{"compound": "Ba3Pd2As3", "space_group": "Cmcm", "method": "r2SCAN+rVV10", "elastic constant (C11) [GPa]": 96.9, "elastic constant (C12) [GPa]": 37.2, "elastic constant (C13) [GPa]": 37.0, "elastic constant (C22) [GPa]": 91.7, "elastic constant (C23) [GPa]": 31.7, "elastic constant (C33) [GPa]": 95.9}
{"compound": "YScCS", "space_group": "R3m", "method": "DFT-r2SCAN", "elastic constant (C11) [GPa]": 229, "elastic constant (C12) [GPa]": 71.2, "elastic constant (C13) [GPa]": 61.0, "elastic constant (C33) [GPa]": 232, "elastic constant (C44) [GPa]": 88.4, "elastic constant (C14) [GPa]": 8.9}
{"compound": "SrSnS3", "space_group": "Pnma", "method": "DFT-r2SCAN", "elastic constant (C44) [GPa]": 35.0, "elastic constant (C55) [GPa]": 29.0, "elastic constant (C66) [GPa]": 41.5}
{"compound": "Pb2SiSe4", "space_group": "P21/c", "method": "r2SCAN+rVV10", "elastic constant (C11) [GPa]": 33.0, "elastic constant (C12) [GPa]": 7.9, "elastic constant (C13) [GPa]": 23.8, "elastic constant (C22) [GPa]": 35.5, "elastic constant (C23) [GPa]": 10.5, "elastic constant (C33) [GPa]": 35.4}
{"compound": "V4CN", "space_group": "P21/c", "method": "DFT-r2SCAN", "elastic constant (C44) [GPa]": 173, "elastic constant (C55) [GPa]": 130, "elastic constant (C66) [GPa]": 123, "elastic constant (C15) [GPa]": 0.6, "elastic constant (C25) [GPa]": -0.3, "elastic constant (C35) [GPa]": -0.1}
{"compound": "La6P5F", "space_group": "C2/m", "method": "r2SCAN+rVV10", "elastic constant (C44) [GPa]": 54.1, "elastic constant (C55) [GPa]": 55.6, "elastic constant (C66) [GPa]": 41.6, "elastic constant (C15) [GPa]": -17.4, "elastic constant (C25) [GPa]": 16.5, "elastic constant (C35) [GPa]": 0.4}
{"compound": "Na2VO2(PO4)", "space_group": "P21/c", "method": "DFT-r2SCAN", "elastic constant (C44) [GPa]": 16.4, "elastic constant (C55) [GPa]": 16.9, "elastic constant (C66) [GPa]": 18.0, "elastic constant (C15) [GPa]": -8.7, "elastic constant (C25) [GPa]": 1.3, "elastic constant (C35) [GPa]": -1.2}
{"compound": "Ba", "space_group": "Im-3m", "method": "DFT-r2SCAN", "elastic constant (C11) [GPa]": 12.7, "elastic constant (C12) [GPa]": 6.4, "elastic constant (C44) [GPa]": 9.0, "measured": "C11 12.6 GPa (single crystal), C12 8 GPa (single crystal), C44 9.5 GPa (single crystal)"}
{"compound": "BaAsF5", "space_group": "P-1", "method": "DFT-r2SCAN", "elastic constant (C11) [GPa]": 70.0, "elastic constant (C12) [GPa]": 26.7, "elastic constant (C13) [GPa]": 24.8, "elastic constant (C22) [GPa]": 44.9, "elastic constant (C23) [GPa]": 18.7, "elastic constant (C33) [GPa]": 57.5}
{"compound": "YScIr2Ga4", "space_group": "Amm2", "method": "DFT-r2SCAN", "elastic constant (C44) [GPa]": 13.9, "elastic constant (C55) [GPa]": 60.2, "elastic constant (C66) [GPa]": 80.0}
{"compound": "MnFe5Co6", "space_group": "Immm", "method": "DFT-r2SCAN", "elastic constant (C11) [GPa]": 384, "elastic constant (C12) [GPa]": 140, "elastic constant (C13) [GPa]": 77.9, "elastic constant (C22) [GPa]": 320, "elastic constant (C23) [GPa]": 141, "elastic constant (C33) [GPa]": 383}
{"compound": "TiPd4Zn2Sn", "space_group": "P4/mmm", "method": "DFT-r2SCAN", "elastic constant (C11) [GPa]": 226, "elastic constant (C12) [GPa]": 91.5, "elastic constant (C13) [GPa]": 152, "elastic constant (C33) [GPa]": 153, "elastic constant (C44) [GPa]": 70.8, "elastic constant (C66) [GPa]": 12.3}
{"compound": "Zr2Nb2Pt", "space_group": "I4/mmm", "method": "DFT-r2SCAN", "elastic constant (C11) [GPa]": 235, "elastic constant (C12) [GPa]": 119, "elastic constant (C13) [GPa]": 120, "elastic constant (C33) [GPa]": 230, "elastic constant (C44) [GPa]": 47.0, "elastic constant (C66) [GPa]": 48.7}
{"compound": "β-CuAlCl4", "method": "r2SCAN+rVV10", "elastic constant (C11) [GPa]": 31.7, "elastic constant (C12) [GPa]": 12.7, "elastic constant (C13) [GPa]": 7.6, "elastic constant (C22) [GPa]": 21.7, "elastic constant (C23) [GPa]": 8.0, "elastic constant (C33) [GPa]": 39.3}
{"compound": "BaNiRuAs2", "space_group": "I-4m2", "method": "DFT-r2SCAN", "elastic constant (C11) [GPa]": 128, "elastic constant (C12) [GPa]": 24.4, "elastic constant (C13) [GPa]": 62.4, "elastic constant (C33) [GPa]": 105, "elastic constant (C44) [GPa]": 37.4, "elastic constant (C66) [GPa]": 30.9}
{"compound": "ScHfCu6", "space_group": "Pmm2", "method": "DFT-r2SCAN", "elastic constant (C11) [GPa]": 223, "elastic constant (C12) [GPa]": 88.5, "elastic constant (C13) [GPa]": 99.7, "elastic constant (C22) [GPa]": 202, "elastic constant (C23) [GPa]": 112, "elastic constant (C33) [GPa]": 198}